HISS run on Fe8Zn [I4/mmm] finished: calculated energy gap = 0.00 eV
DFT (r2SCAN) run on (001)-oriented Fe2Pd6Ag surface [C2/m, monoclinic], film 7.6 angstroms in thickness finished: magnetic moment = 1.00 Bohr magnetons per atom
DFT-PBEsol run on indium monosulfide [Pnnm, orthorhombic], zirconium substitutional on indium, 1 in every 16 substituted (remark: doubtful) finished: ΔE_sub = -1.39 eV
DFT-PBEsol run on Ta7Mo [P-1, triclinic], vanadium substitutional on tantalum (next to 4 Mo and 4 Ta), 1 in every 28 substituted finished: DOS within ~0.4 eV of EF = 1.210 states/eV per atom
DFT (r2SCAN) run on (100)-oriented SrAgAl2Si surface [Imm2, orthorhombic], film 8.4 angstroms in thickness finished: mean distance to the closest neighbouring atom = 2.692 angstrom, height difference between the highest and lowest nuclei in the film = 6.576 angstrom, minimum interatomic distance = 2.500 angstrom
hybrid DFT (HSE06) run on SrPtZn, (10-10) surface slab, thickness t ≈ 12 Å (ordered-cell indices), La substitution at the outermost Sr sites finished: work function φ = 2.50 eV
DFT (r2SCAN) run on Pd2AgB [R3m], neutral N interstitial, 28-atom cell finished: DOS within ~0.4 eV of EF = 0.238 states/eV per atom
r2SCAN+rVV10 run on indium arsenate [I4_1/amd, tetragonal] finished: calculated energy gap = 2.62 eV
DFT-PBEsol run on (110)-oriented NiCuZnAl surface [P4mm, tetragonal], film 8.2 angstroms in thickness finished: work function φ = 4.77 eV
DFT-PBEsol run on Sc3CoIn [P6_3/mmc, hexagonal] finished: min. optical phonon freq. at Γ (imag. as negative) = 37.19 cm⁻¹
DFT-PBEsol run on FePtCu3 [Cm] finished: cell length a = 4.545 angstrom, lattice constant b = 2.618 angstrom, c lattice constant = 10.52 angstrom, density ρ = 11.84 g/cm^3, mean distance to the closest neighbouring atom = 2.536 angstrom, average distance from Cu to its 12 nearest neighbors = 2.583 angstrom
DFT (r2SCAN) run on 2H-SnS2 [P-3m1], Ru substituting for Sn, 1 in 9 finished: total spin moment ms of the cell = 2 μB, largest local spin magnetic moment μ_spin = 1.206 μB
TASK run on keatite (silica), neutral silicon-site vacancy (site 2 of 2), 36-atom host supercell finished: total spin moment ms of the cell = 4 μB, largest local spin magnetic moment μ_spin = 0.790 μB
hybrid DFT (HSE06) run on (10-10)-oriented TiNbSi surface [P-62m, hexagonal], film 17.6 angstroms in thickness (remark: doubtful: it includes the strain energy of another functional's geometry) finished: surface energy = 2.65 J m-2
DFT (r2SCAN) run on Mg2LaAg [F-43m, cubic], neutral silver-site vacancy, vs. pure elements, 64 atoms/cell finished: E_f = 1.42 eV
DFT (r2SCAN) run on Pt7Cu [Fm-3m, cubic], gallium substitutional on copper, 1 in every 4 substituted finished: DOS within ~0.4 eV of EF = 1.047 states/eV per atom